With AM05, we obtain for CuAlW2O8 (P-3m1) a heat of formation of -2.0 eV/atom. Calculations on Mo1 Ru12 (Im$\bar{3}$) (-0.75% isotropic strain within the (001) plane) with r²SCAN yield a volumetric mass density of 11.87 g cm⁻³, a mean nearest-neighbour distance of 2.579 Å, a d$_{min}$(Mo–first shell) of 2.638 Å, a largest Mo–ligand distance in the first coordination shell of 2.667 Å and a strain perpendicular to the (001) plane of 0.626 %. With r²SCAN, we obtain for Co1 Cr8 (I4/mmm) (uniaxial strain ε = -2.4% along [100]) (remark: doubtful) an average volume per atom of 11 Å³/atom. With r²SCAN, we obtain for Ag2 Au7 In2 (C2/m) a heat of formation of -0.1 eV/atom. With r2SCAN+D3(BJ), we obtain for Hf1 S1 Se2 Ta1 Te1 (C2/m) (-0.8% isotropic strain within the (010) plane) a unit-cell parameter a of 12.47 Å, a cell parameter along the b axis of 7.232 Å, a lattice parameter c of 8.838 Å, a volumetric mass density of 7.745 g cm⁻³, a mean nearest-neighbour distance of 2.594 Å and a d$_{min}$(Te–first shell) of 2.797 Å. Calculations on Pt1 Te4 Ti1 (P2/m) (at p = 0.5 GPa) with r2SCAN+D3(BJ) yield an average volume per atom of 26 Å³/atom. With optB88-vdW, we obtain for Bi1 Sc5 Se4 (Immm) (remark: doubtful: it includes the strain energy of another functional's geometry) a heat of formation of -1.5 eV/atom. With HSE06, we obtain for ScPt5As (P4/mmm) (on the lattice of ScPt5P) a calculated band gap of 0.0 eV. With PBEsol, we obtain for Mg6 Mn1 O8 (Fm$\bar{3}$m) (uniaxial strain ε = -1% along [001]) an average volume per atom of 10 Å³/atom. Calculations on Cu4SiGeTe6 (Cm) (-1.6% biaxial strain in the (100) plane) with HSE06 yield a calculated band gap of 0.0 eV. Calculations on PbSe$_{2}$ (lead diselenide) (Pbcn) with PBE0 yield a median energy of optical excitations of 4.439 eV. With MACE-MPA-0 (machine-learned potential), we obtain for Al8 As3 P5 (Pm) a K$_{0}$ of 92 GPa. Calculations on MoP$_{2}$ (molybdenum diphosphide) (C2/m) with SevenNet-l3i5 (machine-learned potential) yield a heat of formation of -0.6 eV/atom. Calculations on CSe2 (P42/mnm) with optB88-vdW (remark: doubtful) yield a hole effective mass (harmonic mean over directions) of 1.017 m₀. Calculations on As2 Au2 Ba1 Cd1 (P$\bar{3}$m1) with r²SCAN yield a volumetric mass density of 9.376 g cm⁻³, a mean nearest-neighbour distance of 2.797 Å, a unit-cell parameter a of 4.464 Å, a lattice parameter c of 8.144 Å and a Cd-site bond length averaged over the 12 nearest neighbours of 3.116 Å. Calculations on TaSnS4 (P-6m2) with rev-vdW-DF2 yield an average volume per atom of 21 Å³/atom. With PBEsol, we obtain for Au1 V1 (P4/mmm) a second-order elastic constant C$_{13}$ of 174.8 GPa, a second-order elastic constant C$_{33}$ of 272.3 GPa, a second-order elastic constant C$_{44}$ of 120.6 GPa, a Poisson's ratio ν$_{H}$ in the Hill approximation of 0.332, a longitudinal wave speed c$_{L}$ in a polycrystal of 4.685 km s⁻¹ and a S-wave velocity of the polycrystalline material of 2.350 km s⁻¹. Calculations on Br2 Ni1 O2 Sr2 (I4/mmm) (ferromagnetic (110) planes stacked antiferromagnetically) with HSE06+D3(BJ) (remark: doubtful: the run may have ended in a false, metastable or unconverged electronic or spin state) yield a total magnetic moment per atom of 0.0 μB/atom. Calculations on Y3Al3In2N8 (P2/m) with HSE06 yield a calculated band gap of 3.0 eV. Calculations on Al1 Co1 Se3 (Cmc2$_{1}$) with PET-OMat-S (machine-learned potential) yield an average volume per atom of 19 Å³/atom. Calculations on C$_{4}$H$_{5}$N$_{3}$Se (P$\bar{1}$) (at p = 1.5 GPa) with r2SCAN+D3(BJ) yield a unit-cell parameter a of 6.275 Å, a cell parameter along the b axis of 6.448 Å, a lattice parameter c of 6.758 Å, a volumetric mass density of 2.249 g cm⁻³, a mean nearest-neighbour distance of 1.186 Å and a d$_{min}$(N–first shell) of 1.028 Å. Calculations on C$_{16}$H$_{12}$Se$_{2}$ (P2$_{1}$/c) with LDA yield a calculated band gap of 1.6 eV. With r²SCAN, we obtain for C3 Ti2 V2 (R3m) an average volume per atom of 11 Å³/atom. Calculations on Ag2GeSiTe4 (Fmm2) (-2% uniaxial strain along [001]) with HSE06 yield a calculated band gap of 0.5 eV.